NMe3 adsorbed on TiN(111), with a full layer of O in the places of the next N, and H on one O in three, molecular adsorption, coverage 1.08 nm⁻² / r2SCAN+rVV10 (remark: an idealized termination) / net Bader charge on the adsorbate 0.24 e / work function change on adsorption -1.44 eV
MoF6 on the bare molybdenum (110) surface, molecular adsorption, coverage 0.89 nm⁻² / r2SCAN+rVV10 (remark: at best metastable, as a reacted form is lower in r2SCAN+rVV10) / net Bader charge on the adsorbate -1.55 e / work function change on adsorption 0.74 eV / magnitude of the adsorbate's Hirshfeld spin moment 1.84 μB
atomic H adsorbed on the clean TiC(100) surface, coverage of 0.82 nm⁻² / r2SCAN+rVV10 / net Bader charge on the adsorbate 0.00 e / work function change on adsorption -0.23 eV / magnitude of the adsorbate's Hirshfeld spin moment 0.00 μB
F atom adsorbed on Ir(211) at a F precoverage of 5.5 nm⁻², surface cell area 1.09 nm² / rev-vdW-DF2 / net Bader charge on the adsorbate -0.48 e / work function change on adsorption 0.20 eV / highest harmonic wavenumber of the adsorbate 580 cm-1
RhHCl2 adsorbed on Rh(111) / rev-vdW-DF2 / net Bader charge on the adsorbate -0.55 e / work function change on adsorption (one adsorbate per 1.01 nm²) -0.12 eV / highest harmonic wavenumber of the adsorbate 951 cm-1
HNMe2 adsorbed on Ge(100)-(2×1), with one Cl on each dimer atom, molecular adsorption, coverage 0.78 nm⁻² / r2SCAN+rVV10 / net Bader charge on the adsorbate 0.22 e / vacuum level shift on adsorption -0.90 eV
adsorbed H atom on Co/Si-terminated CoSi(100) in the presence of preadsorbed Si (12.8 atoms nm⁻²), surface cell area 1.17 nm² / rev-vdW-DF2 (remark: the surface itself rearranges) / net Bader charge on the adsorbate -0.64 e / work function change on adsorption 0.08 eV / highest harmonic wavenumber of the adsorbate 2016 cm-1
dicobalt hexacarbonyl tert-butylacetylene adsorbed on Si(100)-(2×1), with one H on each dimer atom, molecular adsorption, coverage 0.42 nm⁻² / r2SCAN+rVV10 / net Bader charge on the adsorbate -0.04 e / vacuum level shift on adsorption 0.17 eV
SiH2I adsorbed on Mo/Si-terminated tetragonal MoSi2(110) / rev-vdW-DF2 (remark: some starts fell apart, so it may be short-lived) / net Bader charge on the adsorbate -0.31 e / work function change on adsorption (one adsorbate per 1.25 nm²) 0.26 eV / highest harmonic wavenumber of the adsorbate 2077 cm-1
Ta(NtBu)(NEt2)3 adsorbed on 4H-SiC(0001), with one OH on each top Si atom, coverage 0.56 per nm², intact / r2SCAN+rVV10 (remark: an idealized termination) / net Bader charge on the adsorbate 0.03 e / vacuum level shift on adsorption -0.11 eV
SiN(C(CH3)(NCH3))(CH3) adsorbed on Ru(10-11) / rev-vdW-DF2 (remark: some starts fell apart, so it may be short-lived) / net Bader charge on the adsorbate -0.05 e / work function change on adsorption (one adsorbate per 0.93 nm²) -1.23 eV / highest harmonic wavenumber of the adsorbate 3031 cm-1
CF2 adsorbed on bare Co(0001), coverage 1.19 per nm², intact / r2SCAN+rVV10 (remark: at best metastable, as a reacted form is lower in r2SCAN+rVV10) / net Bader charge on the adsorbate -0.51 e / work function change on adsorption 0.18 eV / magnitude of the adsorbate's Hirshfeld spin moment 0.31 μB
NH2/diamond(100)-(2×1) with one H on every dimer atom, molecular adsorption, coverage 0.99 nm⁻² / r2SCAN+rVV10 / net Bader charge on the adsorbate -0.04 e / vacuum level shift on adsorption 0.03 eV / magnitude of the adsorbate's Hirshfeld spin moment 0.91 μB
CF3C(O)CCO* on Cu(111) / rev-vdW-DF2 / net Bader charge on the adsorbate -0.55 e / work function change on adsorption (one adsorbate per 0.9 nm²) 0.21 eV / highest harmonic wavenumber of the adsorbate 2080 cm-1
SiH3 adsorbed on amorphous HfO2 with 6.7 OH per nm², coverage 0.84 per nm², intact / r2SCAN+rVV10 (remark: one small patch, and a learned potential made the glass) / net Bader charge on the adsorbate 0.83 e / vacuum level shift on adsorption -0.04 eV / magnitude of the adsorbate's Hirshfeld spin moment 0.01 μB
HF adsorbed on α-cristobalite SiO2(101) with 4.9 NH2 per nm², molecular adsorption, coverage 0.61 nm⁻² / r2SCAN+rVV10 (remark: the surface is metastable, as it has a lower form) / net Bader charge on the adsorbate -0.11 e / vacuum level shift on adsorption 0.36 eV